rVV10 predicts that monoclinic TiZrBr₈ (space group P2) (in the unit cell of HfZrBr₈) (remark: without LO-TO splitting) has a highest Γ-point phonon frequency of 321 cm^-1. PET-OMat-S (machine-learned potential) predicts that tetragonal ZnY₄Si₃ (space group P4/mmm) has a volume of 22 Å³/atom. PBEsol predicts that SnN2 (space group Pa-3) has a volume of 11 Å³/atom. r2SCAN predicts that CdSn3 (space group I4/mmm) (on the lattice of InSn3) (remark: doubtful) has an electronic DOS in a window of about ±0.2 eV centered on the Fermi energy of 0.499 states/eV per atom and a Fermi velocity averaged over the Fermi surface of 10.35 10⁵ m/s.